Calculated properties

Calculations on ZrTi4VN6 [P3m1] with HSE12 yield a computed band gap of 0.0 eV.

With HISS, we obtain for CsRbHOCl [P1] (-0.75% biaxial strain in the (001) plane) a computed band gap of 5.5 eV.

Calculations on trigonal MoZrSe<sub>3</sub>Te [P3m1] (at 2 GPa) with r2SCAN+rVV10 yield a computed band gap of 0.0 eV.

With PBEsol, we obtain for CsCl-type InRh [Pm-3m] a computed band gap of 0.0 eV.